Computed values

Crystal  Symmetry  System  Method  Result
AgCl2Li  I4_1/amd, no. 141  -  HSEsol  calculated largest eigenvalue gap in the neighborhood of the Fermi level 2.933 eV; calculated highest occupied to lowest unoccupied eigenvalue gap 2.933 eV
Fe2NiPt  Pmmm, no. 47  (110) face, 6.3 Å film  PBEsol  net magnetic moment μ 1.7 Bohr magnetons per atom